DFT results

With r2SCAN, we obtain for GaAs (F-43m) at a substitutional C doping level of 8.1×10²⁰ cm⁻³ (As-site dopant fraction x = 3.7%) (periodically repeated neutral dopants, lattice constants fixed at the undoped r2SCAN values, no SOC) (remark: the same calculation in HSE06 missed its lab check) a calculated Δ(E$_{C}$ − E$_{V}$) of the pristine host with the same density p of jellium-compensated holes of 0.007 eV, an increase in the optical gap ΔE$_{g}$,opt (undoped host, equal hole density in jellium) of 0.477 eV, an optical effective mass for the same hole doping modelled by a uniform neutralising background instead of dopants of 0.415 m_0 and an unscreened plasma energy of the pristine host with as many holes and a uniform compensating background charge of 1.64 eV.